Calculated properties

With PBE, we obtain for monoclinic MgHg3Ti2Se8 (No. 5) a directional harmonic mean hole mass ⟨1/mh*⟩⁻¹ of 1.140 m_0.